{"formula": "Fe₂IrGa", "sg": "F4̄3m, cubic", "xc": "Meep, on r2SCAN", "contrast of the mask's dense lines [%]": 96.2, "mask's difference in best focus between two pitches [nm]": 7.2}
{"formula": "Pd7InAs2", "sg": "I4/mmm", "xc": "Meep, on r2SCAN+rVV10", "contrast of the mask's dense lines [%]": 97.7, "mask's difference in best focus between two pitches [nm]": 6.6}
{"formula": "InSnBi", "sg": "I4mm", "xc": "Meep, on r2SCAN+rVV10", "contrast of the mask's dense lines [%]": 94.6, "mask's difference in best focus between two pitches [nm]": 20.0}
{"formula": "ScMn₂", "sg": "Cmcm, orthorhombic", "xc": "Meep, on r2SCAN", "contrast of the mask's dense lines [%]": 93.7, "mask's difference in best focus between two pitches [nm]": 13.4}